First-principles data

At the DFT-PBEsol level, FeCo2Al3 (space group P4/mmm, no. 123) shows a cell volume per atom of 11 Å^3/atom.

According to r2SCAN+D3(BJ), Ag_Zr in ZrS3 (zirconium trisulfide) (space group P21/m, no. 11) (12.5% Ag) has a theoretical largest spacing between adjacent energy levels near the Fermi level of 0.471 eV and a theoretical ε(lowest unoccupied) − ε(highest occupied) of 0.163 eV. Measurements on undoped ZrS3 (monoclinic, P21/m) find an optical gap of 2.17 eV (single crystal, optical transmission).

At the rSCAN level, PdGa4Al (space group I4/mcm, no. 140) shows a density of states within about 0.4 eV of the Fermi energy of 0.215 states/eV per atom.

According to BLYP, the La2IrPd(110) surface (space group P4/mmm, no. 123) (7.6 Å film) (remark: doubtful: it includes the strain energy of another functional's geometry) has a surface energy σ of 0.7 J/m^2.

According to WC, the AuSn2Bi(11-20) surface (space group R3m, no. 160) (6.4 Å film) has a work function φ of 4.0 eV.

At the DFT-r2SCAN level, N_P in K3CaHP2O8 (space group C2/m, no. 12) (1 in 8) shows an a of 9.838 Å, a b-axis lattice constant of 5.696 Å, a lattice constant c of 7.405 Å, a mean dopant-site bond length (CN = 4) of 1.394 Å and a volumetric strain based on volume per atom of -0.789 %.

According to r2SCAN+rVV10, neutral Zn_i in LaCo2Zn5 (space group Immm, no. 71) (32-atom cell) has a density of states within about 0.4 eV of the Fermi energy of 0.626 states/eV per atom.

According to DFT-PBEsol, the BaIrRhP2(100) surface (space group I-4m2, no. 119) (5.9 Å film) has a density of states within about 0.2 eV of the Fermi energy of 0.550 states/eV per atom.

At the DFT-PBEsol level, the (100) surface of Na2PdSe2 (space group Cmc21) (3.7 Å film) shows a theoretical min. direct gap of 1.202 eV.

At the r2SCAN+D3(BJ) level, neutral Zn_Te in ZnTe (zinc telluride) (space group P-3m1, no. 164) (36-atom cell) shows an average outward movement of the atoms coordinating the defect site of 0.298 Å and a greatest distance moved by any host atom of 1.552 Å.

According to PET-OMat-S (machine-learned potential), the VNiSi(100) surface (space group Pnma, no. 62) (14.8 Å film) has a surface energy σ of 2.9 J/m^2.

At the DFT-PBEsol level, Ir_Ga in MAX-phase V2GaC (1 in 8) shows a substitutional energy of 0.5 eV.